| compound | system | method | remark | result |
|---|---|---|---|---|
| SiO2(101) (α-cristobalite, single SiOH: 4.9 nm⁻²) | surface O atom (bonded to Si, and to Si of the adsorbate; level with the adsorbate-free surface's top heavy atom) beside the adsorbed product of the step O-H* + SiH(NMe2)3 → O-SiH(NMe2)2* + HNMe2, adsorption density 0.61 nm⁻² | r2SCAN ΔSCF on r2SCAN+rVV10 geometries | its lab check passed, but had no case like this; the product may have lower forms | core-level O 1s binding energy (from the vacuum level of the adsorbate-free surface, calibrated to one measured line) 537.82 eV; core-level O 1s binding-energy shift (relative to the substrate's own line) -0.15 eV; initial-state part of the O 1s shift (relative to the substrate's own line) -0.11 eV; final-state (screening) part of the O 1s shift (relative to the substrate's own line) -0.04 eV |
| hydroxylated m-HfO2(-111) with terminal and bridging OH coverages of 2.3 and 2.3 nm⁻² | surface O atom (bonded to 2 Hf, and to Mo of the adsorbate; 0.5 Å below the adsorbate-free surface's top heavy atom) beside intact adsorbed MoOCl4, adsorption density 0.76 nm⁻² | PBEsol ΔSCF on r2SCAN+rVV10 geometries | its lab check passed, but had no case like this; partly dissociated, with a bond stretched by over 18%; a bond of the surface opens | core-level O 1s binding energy (from the vacuum level of the adsorbate-free surface, calibrated to one measured line) 536.26 eV; core-level O 1s binding-energy shift (relative to the substrate's own line) 0.92 eV |
| hydroxylated α-Al2O3(0001), with 15.3 bridging OH per nm² | surface O atom (bonded to H and 2 Al, and to Hf of the adsorbate; donating 2 H bonds to O; 0.2 Å above the adsorbate-free surface's top heavy atom) beside intact adsorbed Hf(OiPr)4, coverage 0.73 per nm² | r2SCAN ΔSCF on r2SCAN+rVV10 geometries | its lab check passed, but had no case like this | core-level O 1s binding energy (from the vacuum level of the adsorbate-free surface, calibrated to one measured line) 536.00 eV; core-level O 1s binding-energy shift (relative to the substrate's own line) 1.76 eV; initial-state part of the O 1s shift (relative to the substrate's own line) 1.51 eV; final-state (screening) part of the O 1s shift (relative to the substrate's own line) 0.25 eV |